Computed values

monoclinic Ge₃Bi₂Se₃Te₃ in C2/m
functional: PBEsol
mean distance from the Bi site to its 6 nearest neighbours: 2.976 Å

BiScAl2O6 in P21/c
functional: PBEsol
mean distance from the Bi site to its 6 nearest neighbours: 2.433 Å

monoclinic Mg₄Bi₂BrCl in P2/m
functional: PBE
remark: doubtful: the cells may differ in a second way, such as a distortion that only some of them made, so their differences needn't come from the stated change
mean distance from the Bi site to its 6 nearest neighbours: 2.940 Å